First-principles data

Task: estimate the HSE06 with independent particles result for GeS3 (P21/m) (wavelength: 450).
Answer: α_HSE06(450 nm) 27.18 per μm and electronic contribution to the relative permittivity from HSE06 bands at the independent-particle level 9.79